First-principles data

We ran optB88-vdW//r²SCAN+rVV10 on the reaction [C2H3O2]* + MoO2(acac)2 → acac* + [C2H3O2]MoO2(acac) (MoO2(acac)2 = bis(acetylacetonato)dioxomolybdenum) at a full inhibitor layer of acetic acid (bound by AcOH + NH2* → C2H3O2* + NH3; 4.3 per nm²), less one molecule per cell, on amorphous Si3N4 with 4.3 NH2 and 4.3 NH per nm² (1.16 nm² cell) (remark: not checked against measurements; a higher saddle may lie on the way; a structure isn't fully relaxed; crowded by its periodic images; from a constrained structure, not a true saddle; its edge-sharing tetrahedra may be unusually reactive; one patch of a glass that a learned potential made; the slab has a lower form) and found that its E_TS − E_IS, with the adsorbed state as initial state (IS) is 3.43 eV.
When the reaction H(g) + Cl* → HCl(g) (abstraction by a radical) at a surface Si atom on Cl/Si(001)-(2×1) with ε∥ = −3.0% (in-plane supercell area 2.22 nm²) is calculated with HSE06-D3(BJ)//r²SCAN+rVV10 with a ωB97M-V cluster correction (remark: r2SCAN+rVV10 missed its lab check on barriers), the surface reaction barrier from the adsorbed reactant, E_act is 0.53 eV, the ΔE‡ measured from the infinitely separated reactants is 0.54 eV, the reverse barrier from the adsorbed products is 1.05 eV and the overall energy barrier including desorption (largest rise from any state to a later one) is 0.54 eV.
We ran r²SCAN+rVV10 on the reaction O-H* + Si3H8 → O-SiH(SiH3)2* + H2 on methyl-terminated amorphous SiO₂ with residual OH (2.8 Si-CH₃ and 1.4 OH per nm²), a model of SiOCH (in-plane cell area 1.45 nm²) (remark: this method missed its lab check on barriers; one patch of a glass that a learned potential made; the slab may have a lower form) and found that its E_TS − E_IS, with the adsorbed state as initial state (IS) is 1.59 eV and its transition-state level, with the zero of energy at the separated reactants is 1.11 eV.
We ran HSE06-D3(BJ)//r²SCAN+rVV10 on the reaction GaCl3(g) + H* → GaCl2* + HCl(g) (exchange with a surface group; the two bonds swap partners) at a surface Ge atom next to Ge on H-terminated Si(001)-(2×1) (in-plane supercell area 2.36 nm²) (remark: not checked against measurements) and found that its surface reaction barrier from the adsorbed reactant, E_act is 1.10 eV, its ΔE‡ measured from the infinitely separated reactants is 0.26 eV, its reverse barrier from the adsorbed products is 0.82 eV and its overall energy barrier including desorption (largest rise from any state to a later one) is 1.10 eV.